Simulation summary

r2SCAN+rVV10 predicts that cubic C(111) covered by cubic K2PdCl6(111) has a minimum atom–atom distance between film and substrate of 1.79 angstrom. HSE06 + SOC predicts that SiGe (Ge fraction 0.84375)/SiGe (Ge fraction 0.65625), (001) orientation, at the in-plane lattice constant of Si has a CBO (Si0.34375Ge0.65625 relative to Si0.15625Ge0.84375) of -0.078 eV, a VBO (Si0.15625Ge0.84375 relative to Si0.34375Ge0.65625) of 0.194 eV, a calculated bandgap of Si0.15625Ge0.84375 of 0.552 eV and a calculated bandgap of Si0.34375Ge0.65625 of 0.668 eV. r2SCAN+rVV10 with HSE06 band edges predicts that Pnma La2TiO5(001) on Cc Cu2SiSe3(010) has a VBO (La2TiO5 relative to Cu2SiSe3) of -2.79 eV and a CBO (La2TiO5 relative to Cu2SiSe3) of 0.89 eV. HSE06 + SOC gives In0.25Ga0.75As0.625P0.375/InGaAs (In fraction 0.3125), (001) orientation, at the in-plane lattice constant of In0.6875Ga0.3125P a CBO (In0.3125Ga0.6875As relative to In0.25Ga0.75As0.625P0.375) of -0.250 eV, a VBO (In0.25Ga0.75As0.625P0.375 relative to In0.3125Ga0.6875As) of -0.146 eV, a calculated bandgap of In0.25Ga0.75As0.625P0.375 of 1.218 eV and a calculated bandgap of In0.3125Ga0.6875As of 0.822 eV.